Calculated properties

orthorhombic Sc2Co5IrB4 [Cmmm] | PET-OMat-S (machine-learned potential) (remark: doubtful: the cell and its end members may not have kept one structure) | formation energy referenced to the P6/mmm phases of ScIr3B2 and ScCo3B2 1.011 meV atom⁻¹